Calculated properties

According to Boltzmann equation in r2SCAN, LuYO2(O2) in Cm has a proportion of κ_L due to wave-like phonon tunnelling at room temperature (Boltzmann equation, r2SCAN) of 1.01 %, a κ_ph anisotropy ratio (max/min, 300 K, r2SCAN-BTE) of 1.43, a smallest principal value of the lattice thermal conductivity tensor at room temperature calculated with the r²SCAN functional of 12.5 W/m-K, a r2SCAN BTE mode-averaged phonon linewidth normalized by frequency at room temperature of 1.21 % and an average κ_L at room temperature (BTE, r2SCAN) of 15.72 W/m-K.
At the Boltzmann equation in r2SCAN+rVV10 level, zinc-blende GaSb shows a proportion of κ_L due to wave-like phonon tunnelling at room temperature (Boltzmann equation, r2SCAN) of 0.00 %, a κ_ph anisotropy ratio (max/min, 300 K, r2SCAN-BTE) of 1.00, a smallest principal value of the lattice thermal conductivity tensor at room temperature from the Boltzmann transport equation with r²SCAN of 37.86 W/m-K, a r2SCAN BTE mode-averaged phonon linewidth normalized by frequency at room temperature of 0.50 % and an average κ_L at room temperature (BTE, r2SCAN) of 37.86 W/m-K. Experimentally, it has a thermal conductivity of 32 W/(m K).